Compound & Space group & System & Theory & Remark & Result \\
\hline
Ta4Al3 & P6/mmm & neutral Ta vacancy (15-fold site), 28-atom cell & r2SCAN+SOC & - & DOS within ~0.4 eV of E_F 0.633 states/eV per atom \\
cubic Ba2MgBiO6 & Fm-3m & Cd substituting for Mg (Cd_Mg), 1 in 4 & PBEsol & doubtful: two programs disagree under PBEsol & ΔE_sub 3.9 eV \\
triclinic Ta3W2Mo2 (010) & P-1 & 11.9 Å film & PBEsol & doubtful: a label or description may not fit the structure that was computed & WF 4.4 eV \\
stannite copper zinc germanium sulfide & - & B dopant on a Cu site, on 1 of 8 sublattice sites & HSE06 & doubtful: it includes the strain energy of another functional's geometry & ΔE_sub 4.0 eV \\